Computed values

crystal & symmetry & case & method & remark & result \\
\hline
Al$_3$Pt$_2$ & P-3m1, No. 164 & unsupported nanowire of diameter 0.62 nm with its axis along [0001], made, 10-atom Al$_6$Pt$_4$ repeat unit & DFT (r2SCAN) & not checked against measurements & energy per atom relative to the bulk crystal at 0 K 1.146 eV per atom; surface excess energy based on nominal area at 0 K 1.80 J m⁻² \\
NbSi$_2$ & P6$_2$22, No. 180 & freestanding (10-11) thin film (t = 1.13 nm), 29 atomic layers, symmetric Si termination, as-cut d$_{12}$ = 0.67 Å to the subsurface Si layer & PBEsol on rescaled r2SCAN geometries & not checked against measurements; partly reconstructed from the ideal cut & energy ΔE above the bulk crystal at T = 0 K with diamond-phase Si as the reservoir for atoms in excess of stoichiometry 0.356 eV per atom; excess energy per unit nominal surface area at 0 K with diamond-structure silicon as the reference for surplus atoms 2.22 J m⁻² \\